Simulation summary

We ran r²SCAN on CuZn2In (P21/m) and found that its orbital-resolved DOS at E$_F$ for Cu 3d (eV⁻¹ per Cu atom) is 0.075, its orbital-resolved DOS at E$_F$ for Zn 3d (eV⁻¹ per Zn atom) is 0.007, its orbital-resolved DOS at E$_F$ for In 5s (eV⁻¹ per In atom) is 0.11 and its orbital-resolved DOS at E$_F$ for In 5p (eV⁻¹ per In atom) is 0.31. We ran r2SCAN+U+rVV10 on Li$_2$PbMnBr$_6$ (R3) and found that its net spin moment is 0.00 μB per atom. We ran r2SCAN+U+rVV10 shifted to the HSE06 gap on Ti(HPO$_3$)$_2$ (P$\bar{3}$) and found that its long-wavelength refractive index is 1.81, its high-frequency dielectric constant ε$_∞$ is 3.29, its refractive index at 589 nm is 1.86, its Δn(λ → ∞) is 0.086, its double refraction for 589 nm light is 0.095 and its Abbe number is 27. We ran r²SCAN on Ca$_3$ZnAl$_3$Si$_2$ (P$\bar{6}$2m) and found that its wavelength at the reflectance minimum is 420 nm and its reflectance at the dip is 56 %. When BaZr(PO$_4$)$_2$ (P$\bar{3}$) is calculated with r²SCAN, the electron effective mass m* is 3.70 m0. When Cs$_3$RbZn$_2$Ge$_2$ (Pm) is calculated with r²SCAN, the Zn–Ge nearest-neighbor distance is 2.39 Å, the Rb–Zn nearest-neighbor distance is 3.73 Å and the Cs–Zn nearest-neighbor distance is 3.77 Å. We ran r2SCAN+U on Ba$_2$CuAlF$_9$ (P2$_1$) and found that its width of the fully spin-polarized energy window below the VBM is 0.49 eV and its E$_{CBM}$(opposite spin) − E$_{CBM}$ is 3.55 eV. When ZrNiCu (I4mm) is calculated with r²SCAN, the ΔH$_f$ is -0.28 eV per atom. When MgPtZn$_2$ (Pnma) is calculated with r²SCAN, the interband ε$_2$ at 0.5 eV is 75, the interband ε$_2$ at 0.75 eV is 39, the interband ε$_2$ at 1 eV is 28, the interband ε$_2$ at 1.25 eV is 31, the interband ε$_2$ at 1.5 eV is 25 and the interband ε$_2$ at 2 eV is 16. When Hf$_5$NbRh$_4$ (P4/mmm) is calculated with r²SCAN, the average QTAIM charge of Hf is 1.40 e, the average QTAIM charge of Nb is -0.53 e and the average QTAIM charge of Rh is -1.61 e. We ran r²SCAN on Hf$_2$ZrFe$_4$Si$_4$ (Immm) and found that its calculated band gap with SOC is 0.00 eV. We ran r²SCAN on SrCa$_2$RhO$_6$ (P2$_1$/c) and found that its C$_{46}$ is -2.3 GPa. We ran r2SCAN+rVV10 on ordered InAs$_{0.25}$P$_{0.75}$ (P$\bar{4}$3m) and found that its mean energy of the filled arsenic 4p states measured from the valence band edge is -2.38 eV, its occupation n_3p per P atom is 3.8 and its mean energy of the filled phosphorus 3p states measured from the valence band edge is -2.64 eV. We ran r²SCAN on K$_2$Cu$_3$P$_4$O$_{12}$F$_4$ (P2$_1$/c) and found that its bulk-to-shear modulus ratio is 1.61, its longitudinal wave velocity is 4.39 km/s, its shear wave velocity is 2.56 km/s, its average elastic wave velocity v$_m$ is 2.84 km/s, its Θ$_D$ is 361 K and its κ$_{ph}$,min is 0.97 W/m-K. When K$_3$CmO$_3$ (Imma) is calculated with r²SCAN, the Cm spin moment magnitude (with SOC) is 5.88 Bohr magnetons. We ran r²SCAN on Sr$_6$AgZn$_2$ (C2/m) and found that its saturation magnetization is 0.011 T and its spin polarization at the Fermi level is -9 %.